Simulation summary

PBEsol on HSE06 geometries run on GaN, P–P defect pair (P_N–P_N), charge +1, spin 1/2, about Cs symmetry, nucleus: Ga with 3 N at 1.92 to 1.93 Å and 1 P at 2.24 Å, 2.24 Å from the atom with the most spin, mean of 2 alike (remark: this charge is never the stable one) finished: quadrupole coupling eQVzz/h of ⁶⁹Ga = 13.1 MHz, net spin on the atom (in its Voronoi cell) = 0.001 electrons
r2SCAN on HSE06 geometries run on β-Ga2O3, Pt substitutional on Ga (Pt_Ga), charge 0, spin 1/2, on the Ga site with 6 O at a mean 2.00 Å, about C1 symmetry, nucleus: Ga with 6 O at 1.94 to 2.06 Å, 3.1 Å from the atom with the most spin (remark: the sign means little, as η is near 1) finished: quadrupole coupling eQVzz/h of ⁶⁹Ga = 6.55 MHz